C on Si's site with added H near the interface of nitrided SiO2 on 4H-SiC(11-20), interface 1, 2.3 Å inside the 4H-SiC / HSE06 (remark: one site in one model; not checked against measurements) / H trapping energy relative to the H interstitial 6.8 Å into 4H-SiC (positive = bound), EF = EC of 4H-SiC: 1.81 eV
H-MoTe₂ monolayer on a polar monolayer of CuGaP₂Se₆, √3×√3 on 1×1 cells, rotated by 30°, the polar layer strained to fit, the polar layer's dipole towards H-MoTe2, which lies on its side with the Cu / optB86b-vdW (remark: not checked against measurements; the polarity is only the starting one, as the polar layer doesn't keep both) / ΔV (vacuum above minus vacuum below): -0.047 V
hydroxylated (0001) surface of α-Al₂O₃ at a bridging OH coverage of 15.3 nm⁻², band of the symmetric Si-C stretch of CH3 bonded to Si (one mode per cell) at the reacting site before the step O-SiMe3* + TiCl4 → O-TiCl3* + SiMe3Cl (earlier: SiMe3(NMe2) binds at O-H and loses NMe2 as HNMe2), A_cell = 1.4 nm² / rev-vdW-DF2 (remark: such values missed their lab check in r2SCAN+rVV10) / harmonic vibrational frequency: 618 cm⁻¹
gas-phase reaction CuCp → Cu + Cp / a collision-limit estimate on CCSD(T)//PBE0-D3(BJ) (remark: not checked against measurements; the program warned about an electronic state) / common logarithm of an upper bound on the high-pressure-limit rate constant in s⁻¹ at 200 °C: -11.1 / common logarithm of an upper bound on the high-pressure-limit rate constant in s⁻¹ at 300 °C: -6.2 / common logarithm of an upper bound on the high-pressure-limit rate constant in s⁻¹ at 400 °C: -2.7
tungsten(IV) selenide, PKA on the W sublattice, 2H stacking, PKA with 6 bonded Se, 150-atom cell, 0 K, lattice from r2SCAN+rVV10, launched along [-1 0.52 0.48 0.11] (36° from a bonded neighbour), path 0.9 Å from the W atom 3.2 Å in front, one trajectory with 51.4 eV recoil energy / r2SCAN molecular dynamics / ΔE_pot at 1058.43 fs (relative to the pristine crystal): 21.05 eV
cubic cobalt disilicide (Fm-3m, No. 225), chromium substitutional on silicon (Cr_Si), rich limits from the elemental reference phases or the onset of spontaneous vacancy formation, neglecting secondary compound phases / PBEsol on r2SCAN geometries (remark: not checked against measurements) / dissolution energy of Cr from bulk Cr (Co-rich): 0.00 eV / dissolution energy of Cr from bulk Cr (Si-rich): 0.87 eV
Ru atom dissolved interstitially in amorphous Zn₂SiO₄, q = +2, mean over supercells / r2SCAN (remark: a learned potential made the glass) / deformation energy of the glass, initial site of the hop: 4.38 eV
[Co(C₂H₂N₃)(C₂H₃N₃)(H₂O)₄]+ in aqueous media, octahedral, quartet, ligand bound by 2 ring N, protonated at ring N; ligand, in any protonation state: 1,2,4-triazole / B3LYP-D4/C-PCM with no outer waters / harmonic wavenumber of the highest-frequency mode: 3831 cm⁻¹
4H-carborundum, sulfur–fluorine defect pair (S_C–Fᵢ), 4H polytype, charge 0, spin 1/2, on the hexagonal site of C, about Cs symmetry, nucleus: Si with 4 C at 1.88 to 1.92 Å, 5.79 Å from the atom with the most spin / r2SCAN on HSE06 geometries (remark: probably depends on the cell's size) / Voronoi spin population of the atom: 0.008 electrons
amorphous ternary oxide containing gallium and zinc in a mole ratio of 1 to 1, Zn atom (neighbours O at 1.90, 1.90, 2.10 and 2.19 Å; nearest metal Zn at 3.05 Å; 4.84 Å from the defect) at an O vacancy holding one H (charge 0; as H on metal; the missing O was bonded to 1 Ga and 3 Zn; nearest metals Zn at 1.8 Å, Zn at 1.9 Å, Ga at 1.9 Å, Ga at 2.9 Å and Zn at 3.0 Å) / LAK on r2SCAN geometries (remark: not checked against measurements; a learned potential made the glass; it may ionize in a larger cell; the isotropic part lacks core polarization; this form is never the stable one in HSE06) / isotropic ⁶⁷Zn hyperfine coupling constant: 31.3 MHz / smallest-magnitude ⁶⁷Zn A-tensor principal component: 30.5 MHz / zinc-67 principal hyperfine parameter A of intermediate magnitude: 30.9 MHz / largest-magnitude ⁶⁷Zn A-tensor principal component: 32.6 MHz
Ti substituting for Cu at the Σ5 (310)[001] symmetric tilt grain boundary in fcc Cu, one Ti atom per 0.20 nm² of boundary, pulled along its normal at 0 K with the lateral lattice held, 40-site bicrystal 3.6 Å across at its narrowest with boundaries 12 Å apart, strain counted from the clean bicrystal's length, tension positive / RPBE (remark: not fully relaxed) / normal component of stress at 22.5% extension: 11.4 GPa / normal component of stress at 24% extension: 11.6 GPa
GaP (F-43m), S on P's site at the P core of the Lomer edge dislocation, Burgers vector 1/2⟨110⟩, line along ⟨110⟩, glide plane (001), core structure: 5/7 ring, one defect per 15.4 Å of line / r2SCAN (remark: this method missed its lab check in Si; may be much too strong, as the cell's other dislocations add to the shear; includes the potential of a charged line, which depends on the cell; the crystal between the cell's cores is strongly sheared) / Eb to the dislocation (Eb > 0 attractive), EF − E_VBM = 0.34 eV: 0.10 eV / Eb to the dislocation (Eb > 0 attractive), EF − E_VBM = 1.14 eV: 0.33 eV
gallium mononitride, iron–magnesium defect pair (Fe_Ga–Mg_Ga), charge -1, spin 5/2, about Cs symmetry, nucleus: Ga with 4 N at 1.91 to 1.96 Å, 3.16 Å from the atom with the most spin, mean of 2 alike / HSE06 / CQ(⁶⁹Ga): -9.78 MHz / η: 0.33 / Voronoi spin population of the atom: 0.013 electrons / PAW-sphere s spin population of the atom: 0.002 electrons / net p-electron spin within the atom's projector augmented-wave sphere: 0.008 electrons / Nd↑ − Nd↓ in the atom's PAW sphere: 0.005 electrons
interstitial H near the SiO₂/Si(001) interface, 2.7 Å deep in the amorphous SiO₂ measured from interface #1, number of bonds: 1 to O for charge +1 e, 1 to Si for charge -1 e / HISS (remark: one site in one model; its depth differs with its charge; the same calculation in HSE06 missed its lab check) / thermodynamic charge-state transition energy (+1/-1) from the top of the silicon valence band: 1.24 eV
surface reaction HCOOH* → HCO* + OH* on Ru(10-15) precovered with 1.8 PhEt/nm², 1.69 nm² cell, PhEt: ethylbenzene / harmonic transition-state theory on rev-vdW-DF2 (remark: this method missed its lab check on clean surfaces' barriers; any barrier to entering the layer is left out) / decadic logarithm of the reactive sticking coefficient at 300 °C in the absence of blocking by the layer: 0.0
reaction Rh(acac)3* + O* → Rh(CH3C(O)CHC(CH2)O)(acac)2* + OH* on Rh(211) precovered with 5.6 O per nm², 1.78 nm² cell, acac: acetylacetonate / optB88-vdW//rev-vdW-DF2 (remark: the same calculation in rev-vdW-DF2 missed its lab check on clean surfaces' barriers; the layer rearranges into a higher form than its reference, and a lower one may exist) / activation energy relative to the separately adsorbed reactants: 1.21 eV
zero-bias MIM junction of FE ZrO₂(001) (Pca2_1) with Mo(110) on both sides, 8 cation planes thick, bcc Mo strained to fit the film, abrupt single-domain model, polarization counted from cubic fluorite, with 1/2 O removed for each outermost cation at its top interface, polarized toward the top interface / PBEsol with a finer k-mesh on r2SCAN+rVV10 geometries (remark: the same calculation in HSE06 missed its lab check) / electron barrier height for polarization directed away from the interface: 1.16 eV / n-type Schottky barrier with polarisation pointing towards the interface: 0.87 eV / p-type Schottky barrier with polarisation pointing away from the interface: 2.70 eV / p-type Schottky barrier with polarisation pointing towards the interface: 2.99 eV
gaseous Ti(OEt)2, name: diethoxotitanium / binary-encounter-Bethe (BEB) theory on G0W0 levels//ωB97X-D3(BJ) (remark: not checked against measurements) / Maxwellian electron-impact ionization rate coefficient at Te = 2 eV: 9.5e-16 m³/s / Maxwellian electron-impact ionization rate coefficient at Te = 3 eV: 5.6e-15 m³/s / Maxwellian electron-impact ionization rate coefficient at Te = 5 eV: 3e-14 m³/s / Maxwellian electron-impact ionization rate coefficient at Te = 10 eV: 1.4e-13 m³/s
gaseous CoOBr, name: bromooxocobalt / binary-encounter-Bethe (BEB) theory on G0W0 levels//ωB97X-D3(BJ) (remark: not checked against measurements) / Maxwellian electron-impact ionization rate coefficient at Te = 2 eV: 2.1e-16 m³/s / Maxwellian electron-impact ionization rate coefficient at Te = 3 eV: 1.8e-15 m³/s / Maxwellian electron-impact ionization rate coefficient at Te = 5 eV: 1.2e-14 m³/s / Maxwellian electron-impact ionization rate coefficient at Te = 10 eV: 6.2e-14 m³/s
reconstructed α-cristobalite SiO₂(101) bearing NH₂, after substitution of 2.5 NH₂/nm² by F, reaction NH2(surface) + HF(g) → F(surface) + NH3(g), A = 1.63 nm² per surface cell / HSE06//r2SCAN+rVV10 (remark: not checked against measurements; the surface is metastable, as it has a lower form) / mean energy change of the reaction on going from zero to this coverage: -0.86 eV / ΔEr averaged over the coverage interval starting at 1.2 nm⁻² and ending at this coverage: -0.85 eV
diamond-cubic Ge (Fd-3m), Al on Ge's site next to Bi on Ge's site, in its lowest form at each charge / r2SCAN / relaxation volume in charge state 0: 18.2 Å^3 / slope of the defect formation energy versus biaxial strain in the (001) plane (tensile positive) for charge state 0: -106 meV/% / strain derivative of the defect formation energy for uniaxial stress along [110] (tensile strain positive), charge state 0, minimum over defect orientations: -54 meV/% / highest slope of formation energy vs. tensile strain among defect orientations, uniaxial stress along [110], charge 0: -50 meV/%
*CH₃CH(CH₃)CH₃ → *CH₃CH(CH₂)CH₃ + *H on Ni₂Al₃(10-11) (Al-terminated) / rev-vdW-DF2 / transition-state C–H bond length for the bond being broken: 1.53 Å / transition-state imaginary-mode wavenumber with immobile slab atoms, sign dropped: 1307 cm⁻¹ / net charge on the adsorbate at the saddle point (Bader partitioning): -0.77 e / change in forward activation energy on including zero-point energy: -0.18 eV
a single W adatom on two layers of pseudomorphic Nb on Ta(110) / transition-state theory on r2SCAN+rVV10 (remark: not checked against measurements; the added element's arrangement is assumed) / per-path rate constant for hopping in the lowest-barrier direction at 25 °C: 3200 s⁻¹ / per-path rate constant for hopping in the lowest-barrier direction at 100 °C: 180000 s⁻¹ / per-path rate constant for hopping in the lowest-barrier direction at 250 °C: 1.7e+07 s⁻¹ / per-path rate constant for hopping in the lowest-barrier direction at 400 °C: 2.2e+08 s⁻¹
one Rh atom replacing one Si atom 5.1 Å under the Si-terminated (011) face of PtSi, cell edges b₀ < a₀ < c₀ / RPBE on rescaled rev-vdW-DF2 geometries (remark: the same calculation in rev-vdW-DF2 missed its lab check on pure metals) / reaction energy ΔE for host + Rh(s) → Rh-substituted host + Si(s): 1.51 eV
rock salt AlN with B on 8.33% of the cation sites and La on 8.33% of the cation sites, stress-free, one quasi-random Al40B4La4N48 cell / r2SCAN+rVV10 / average effective coordination number of Al: 5.0 / average bond length of Al: 2.004 Å / average effective coordination number of La: 5.3 / average bond length of La: 2.378 Å / average effective coordination number of B: 3.2 / average bond length of B: 1.523 Å
reaction SiOCH(CH3)2* → CH3CH(CH3)O* + Si* on Si/Ti-terminated C54-TiSi2(131) (axes a < b < c) / rev-vdW-DF2 / transition-state O–Si bond length for the bond being broken: 2.25 Å / transition-state imaginary-mode wavenumber with immobile slab atoms, sign dropped: 185 cm⁻¹ / net charge on the adsorbate at the saddle point (Bader partitioning): -0.46 e / change in forward activation energy on including zero-point energy: -0.02 eV
one Se atom on free-standing graphene with a divacancy rebuilt as three pentagons and three heptagons / r2SCAN+rVV10 (remark: bonds of the sheet break open; the atom probably desorbs more easily than it passes) / ΔE_ZPE for permeation through the sheet, starting from the adsorption site: 0.03 eV
bixbyite diindium trioxide (Ia-3, No. 206), carbon–tin defect pair (C_O–Sn_In), charge 0, spin 1/2, on the In site with 6 O at a mean 2.18 Å, about C1 symmetry, nucleus: O with 1 Sn at 2.16 Å and 3 In at 2.16 to 2.29 Å, 2.88 Å from the atom with the most spin / HSE06 / net p-electron spin within the atom's projector augmented-wave sphere: 0.043 electrons
product complex of the gas-phase protolysis NbCp(CO)4 + HCOOH → Nb(HCOO)(CO)4 + CpH, spin-zero state / ωB97M-V//ωB97X-D3(BJ) (remark: not checked against measurements) / relative enthalpy at 298 K (vs. separated reactants): 85.0 kJ/mol
fluorinated monoclinic HfO2(001), with 7.6 bridging F per nm², surface Hf atom (bonded to 4 O and 2 F, and to O of the adsorbate; 1.0 Å below the adsorbate-free surface's top heavy atom) beside intact adsorbed EtOH, coverage 0.95 per nm² / PBEsol ΔSCF on r2SCAN+rVV10 geometries (remark: its lab check passed, but had no case like this; one of several forms of this termination; the surface is metastable, as it has a lower form; less sure for a transition metal in a compound) / Hf 4f7/2 BE shift from the substrate signal: 0.12 eV
a-In–Ga–Zn–O with cation ratio In:Ga:Zn = 3:2:1, Ga atom (bonded to 6 O; to 5 O without the defect; 3.58 Å from the defect) at an O vacancy with one H 6.8 Å away (charge +1; as H on metal; the missing O was bonded to 2 In, 1 Ga and 1 Zn; the metals nearest to the vacant site are Zn at 1.9 Å, In at 1.9 Å, Ga at 2.3 Å, In at 2.5 Å and In at 3.4 Å) / r2SCAN (remark: not checked against measurements; a learned potential made the glass; includes a lasting rearrangement of the glass; without the cell's charged background, about 0.2 eV higher per unit of positive charge; with the core hole its sign may differ) / initial-state Ga 1s core-level shift (CLS) from the mean Ga binding energy in the defect-free film: -0.51 eV / Ga 1s binding energy shift without final-state effects, relative to the same atom in the absence of the defect: -0.40 eV
the reaction CH3CHCH2N(CH3)CH3* → CH3N(CH3)CH2CHCH2* + H* on Ni/Si-terminated NiSi(010) (axes b < a < c) / rev-vdW-DF2 / transition-state C–H bond length for the bond being broken: 1.73 Å / transition-state imaginary-mode wavenumber with immobile slab atoms, sign dropped: 669 cm⁻¹ / net charge on the adsorbate at the saddle point (Bader partitioning): -0.86 e / change in forward activation energy on including zero-point energy: -0.18 eV